Simulation summary

H incorporated on the As sublattice in zinc-blende BAs (neutral, H relaxed off-center) was studied in hybrid DFT (HSE06) (remark: from a small supercell, whose images affect the defect strongly), where its distance from H to B (the nearest B among the neighbors of H and of its starting site) equals 1.18 Å, its stretching force constant between H and B (the nearest B among the neighbors of H and of its starting site) equals 23.3 eV/Å², its distance from H to As (the 3 nearest As among the neighbors of H and of its starting site) equals 2.64 Å, its stretching force constant between H and As (the 3 nearest As among the neighbors of H and of its starting site) equals 1.1 eV/Å², its distance from H to B (the 2nd to 4th nearest B among the neighbors of H and of its starting site) equals 2.69 Å and its stretching force constant between H and B (the 2nd to 4th nearest B among the neighbors of H and of its starting site) equals 0.4 eV/Å².